Calculated properties

1. film of Er$_{3}$Si$_{5}$ on Si(111): r2SCAN interfacial energy σ 0.359 J/m^2
2. Pb$_{0.5}$Sr$_{0.5}$SnO$_{3}$/Pb$_{0.5}$Sr$_{0.5}$HfO$_{3}$, pseudomorphic on KTa$_{0.75}$Nb$_{0.25}$O$_{3}$(001): a dielectric-dependent hybrid with spin–orbit coupling (remark: this method failed a lab check: barrier for electrons) conduction band offset (Pb0.5Sr0.5HfO3 relative to Pb0.5Sr0.5SnO3) 0.673 eV
3. cubic Cu$_{2}$O(110) on top of orthorhombic Ca$_{2}$Si(011): r2SCAN+rVV10 with HSE06 band edges valence band offset (Cu$_{2}$O relative to Ca$_{2}$Si) -1.42 eV, conduction band offset (Cu$_{2}$O relative to Ca$_{2}$Si) -0.141 eV
4. orthorhombic NaMgF$_{3}$(010) covered by monoclinic ZrTe$_{3}$(10$\bar{1}$): r2SCAN+rVV10 (remark: this method failed a lab check: work of separation) ideal work of separation 0.299 J/m^2
5. single-layer SnO/TiTe$_{2}$ interface: r2SCAN+rVV10 with HSE06 band edges (remark: this method failed a lab check: a barrier's change between two contacts, against spectra) n-type SBH 2.61 eV, p-type SBH 1.38 eV
6. tetragonal CuGaSe$_{2}$(110) covered by cubic AgCl(110): r2SCAN+rVV10 ideal work of separation 0.811 J/m^2, smallest cross-interface atomic separation 2.37 Å, potential step due to the interface dipole 0.260 eV
7. orthorhombic CaH$_{2}$(100) covered by cubic Xe(100): r2SCAN+rVV10 ideal work of separation 0.114 J/m^2, smallest cross-interface atomic separation 3.47 Å, potential step due to the interface dipole -0.199 eV
8. TaRh$_{4}$Al$_{5}$ (space group P4/mmm): r2SCAN V/N 13.9 A^3/atom